Simulation summary

Q: What does DFT-HSE06 give for a Cr4GeS8(111) slab (F-43m) (outermost layer Ge, subsurface 4 S, from the bulk band edges)?
A: The electron affinity is 6.16 eV.

Task: estimate the DFT-HSE06 result for a K2NiF4-type Ca2GeO4(110) slab (outermost layer half a layer of O, subsurface Ca2GeO2, from the bulk band edges).
Answer: electron affinity 2.16 eV

Task: estimate the DFT-r2SCAN result for a MgZn3S4(110) slab (P-43m) (outermost layer MgZnS2, subsurface Zn2S2, from the bulk band edges).
Answer: electron affinity 3.32 eV

Q: What does DFT-HSE06 give for a ZnCrF6(0001) slab (R-3) (outermost layer half a layer of Zn, subsurface 3 F, from the bulk band edges)?
A: The electron affinity is 7.94 eV.

Task: estimate the DFT-HSE06 result for an Ag2HgGeS4(010) slab (Pc) (outermost layer 2 S, subsurface AgHg, from the bulk band edges).
Answer: electron affinity 4.85 eV

Q: What does DFT-HSE06 give for a SrCu2(BO3)2(001) slab (I-42m) (outermost layer half a layer of Sr, subsurface CuO, from the bulk band edges)?
A: The electron affinity is 0.46 eV.

Task: estimate the DFT-r2SCAN result for a GaAl7N8(001) slab (Cm) (outermost layer Al2N2, subsurface Al2N2 and Al2N2, from the bulk band edges).
Answer: electron affinity 1.69 eV

Q: What does DFT-HSE06 give for the (21-30) surface of wurtzite GaAs (P63mc) (ending in GaAs over GaAs, from the bulk band edges)?
A: The electron affinity is 3.81 eV.
As measured, GaAs (cubic, F-43m) has an electron affinity of 4.07 eV.

Task: estimate the DFT-r2SCAN result for the (01-11) surface of Mg3Nb6O11 (P-3m1) (ending in Nb4O5 over Mg, from the bulk band edges).
Answer: electron affinity 3.06 eV

Task: estimate the DFT-HSE06 result for a BaMnSbF(101) slab (P4/nmm) (outermost layer Ba, subsurface MnF, from the bulk band edges).
Answer: electron affinity 1.33 eV

Task: estimate the r²SCAN+rVV10 result for the (010) surface of Ca5Se4S (Immm) (ending in Ca5Se4S over Ca5Se4S, from the bulk band edges).
Answer: electron affinity 2.47 eV

Q: What does r²SCAN+rVV10 give for a BaMg2Sb2(0001) slab (P-3m1) (outermost layer Mg, subsurface Sb, from the bulk band edges)?
A: The electron affinity is 2.98 eV.

Q: What does DFT-HSE06 give for a Ga4Sb3As(110) slab (P-43m) (outermost layer Ga2Sb2, subsurface Ga2SbAs, from the bulk band edges)?
A: The electron affinity is 4.41 eV.

Task: estimate the DFT-HSE06 result for a BiInSe2(01-12) slab (R3m) (outermost layer half a layer of In, subsurface Se, from the bulk band edges).
Answer: electron affinity 3.74 eV

Q: What does DFT-HSE06 give for a MgZnMnF6(10-10) slab (P-31c) (outermost layer half a layer of Mn2F4, subsurface MgZnF4, from the bulk band edges)?
A: The electron affinity is 1.85 eV.

Task: estimate the DFT-HSE06 result for a Ca2GaRuO6(001) slab (P21/c) (outermost layer Ca2O2, subsurface 2 O, from the bulk band edges).
Answer: electron affinity 2.45 eV

Task: estimate the DFT-HSE06 result for a CoSF(110) slab (P2/m) (outermost layer F, subsurface S, from the bulk band edges).
Answer: electron affinity 3.87 eV

Q: What does DFT-HSE06 give for the (001) surface of Sr2SnSbAs (P21/m) (ending in SrSb over Sn, from the bulk band edges)?
A: The electron affinity is 2.92 eV.

Task: estimate the r²SCAN+U result for the (010) surface of CaVO3 (P-1) (ending in O over VO, from the bulk band edges).
Answer: electron affinity 4.90 eV

Task: estimate the DFT-HSE06 result for a ZnIn2TeSe3(001) slab (P1) (outermost layer half a layer of In, subsurface Te, from the bulk band edges).
Answer: electron affinity 4.03 eV

Task: estimate the DFT-r2SCAN result for the (110) surface of Sr4CaO5 (I4/m) (ending in SrO over CaO, from the bulk band edges).
Answer: electron affinity 0.05 eV

Q: What does DFT-HSE06 give for a FeSnF6(110) slab (P-1) (outermost layer F, subsurface 2 F, from the bulk band edges)?
A: The electron affinity is 4.85 eV.

Task: estimate the DFT-r2SCAN result for the (001) surface of ScGa7N8 (Cm) (ending in Ga2N2 over Ga2N2 and Ga2N2, from the bulk band edges).
Answer: electron affinity 3.75 eV

Task: estimate the DFT-HSE06 result for the (102) surface of PdSi3P4 (I-42m) (ending in PdSi3P4 over PdSi3P4, from the bulk band edges).
Answer: electron affinity 4.79 eV

Task: estimate the DFT-HSE06 result for a CaAl12O19(10-10) slab (P63mc) (outermost layer Ca (out of CaAl6O2), subsurface O, half a layer of O, Al6O2 (out of CaAl6O2) and 2 O, from the bulk band edges).
Answer: electron affinity 0.79 eV

Task: estimate the DFT-r2SCAN result for a Sr6CaSn(BO3)6(31-42) slab (R-3) (outermost layer Sr (out of Sr3B3O5), subsurface O, half a layer of O, half a layer of O, Sr2B3O5 (out of Sr3B3O5) and O, from the bulk band edges).
Answer: electron affinity 0.89 eV

Task: estimate the DFT-HSE06 result for a PbBiVO5(11-1) slab (C2/m) (outermost layer Pb, subsurface O, from the bulk band edges).
Answer: electron affinity 1.92 eV

Task: estimate the DFT-HSE06 result for a Hf3SiO8(101) slab (I-42m) (outermost layer O, subsurface Hf and O, from the bulk band edges).
Answer: electron affinity 1.33 eV

Q: What does DFT-HSE06 give for a Zn2SnSiAs4(001) slab (I-42m) (outermost layer half a layer of Zn, subsurface 2 As, from the bulk band edges)?
A: The electron affinity is 3.91 eV.

Task: estimate the r²SCAN+U result for an inverse trirutile Cr2WO6(100) slab (outermost layer 3 O, subsurface Cr2W, from the bulk band edges).
Answer: electron affinity 5.73 eV

Task: estimate the DFT-r2SCAN result for the (11-1) surface of CuAlSeS (Cc) (ending in Cu over S, from the bulk band edges).
Answer: electron affinity 3.46 eV

Q: What does DFT-r2SCAN give for a Ba2TbNbO6(110) slab (I4/m) (outermost layer O, subsurface TbNbO2, from the bulk band edges) (remark: 4f levels left out)?
A: The electron affinity is 2.08 eV.